Simulation summary

| crystal | symmetry | method | remark | average electron effective mass [m₀] |
|---|---|---|---|---|
| LiO4I | I41/a | DFT (LDA) | - | 0.45 |
| Ga2Al2SiO8 | C2/m | DFT-PBEsol | - | 0.36 |
| BiSbSTe₂ | R3m | PBE+D3 | - | 0.26 |
| GaYSc₆N₈ | P1̄ | DFT (LDA) | doubtful: the gap is so narrow that the bands may be inverted | 0.21 |